First-principles data

We ran r2SCAN ΔSCF on a Zn atom (neighbours O at 1.96, 2.01, 2.07, 2.15 and 2.16 Å; nearest metal Ga at 2.71 Å; 2.9 Å from the defect) at interstitial H (charge +1; as a hydroxyl; nearest metals In at 2.6 Å, Zn at 2.6 Å, In at 2.6 Å, Ga at 2.7 Å and Zn at 2.9 Å) in a-InGaZnO₄ model prepared by cooling at 3 K/ps (remark: not checked against measurements; a learned potential made the glass; includes a lasting rearrangement of the glass; without the cell's charged background, about 0.2 eV higher per unit of positive charge) and found that its Zn 2p chemical shift in binding energy, referenced to the average of all Zn sites in the defect-free film is -0.19 eV. We ran LAK ΔSCF on r2SCAN geometries on a Zn atom (neighbours O at 1.89, 1.94, 2.03 and 2.22 Å; nearest metal Ga at 3.22 Å; 2.47 Å from the defect) at interstitial H (charge +1; as a hydroxyl; nearest metals In at 2.5 Å, Zn at 2.5 Å, Zn at 2.5 Å, Ga at 2.9 Å and In at 3.2 Å) in amorphous phase of In-Ga-Zn-O with 1:1:2 cation stoichiometry (remark: not checked against measurements; a learned potential made the glass; without the cell's charged background, about 0.2 eV higher per unit of positive charge) and found that its Zn 2p chemical shift in binding energy, referenced to the average of all Zn sites in the defect-free film is 0.59 eV. We ran HSE06 ΔSCF on r2SCAN geometries on a Zn atom (with a share of the trapped electrons; neighbours O at 1.97, 1.97 and 2.17 Å; nearest metal Zn at 2.53 Å; 2.25 Å from the defect) at an O vacancy (charge 0; the missing O was bonded to 4 Zn; nearest metals Zn at 1.5 Å, Zn at 1.6 Å, Zn at 2.3 Å, Zn at 2.4 Å and Zn at 3.6 Å) in amorphous Ga-Zn-O with Ga:Zn = 1:5 (remark: not checked against measurements; a learned potential made the glass) and found that its Zn 2p chemical shift in binding energy, referenced to the average of all Zn sites in the defect-free film is 0.11 eV. When the metal atom (of those within 4 Å) whose 1s level changes most at interstitial H (charge +1) in amorphous In-Ga-Zn oxide (In:Ga:Zn = 1:1:4) is calculated with r2SCAN ΔSCF (remark: not checked against measurements; a learned potential made the glass; without the cell's charged background, about 0.2 eV higher per unit of positive charge; some sites include a lasting rearrangement of the glass), the site-averaged Zn 2p CLS (8 Zn sites, site BE minus mean Zn BE in the defect-free film) is 0.09 eV, the lowest shift in Zn 2p core-electron binding energy (ΔCEBE) among 8 zinc sites, measured from the zinc mean in the defect-free film is -0.53 eV and the highest Zn 2p core-level shift among 8 Zn sites, relative to the mean Zn 2p binding energy of the defect-free film is 0.84 eV.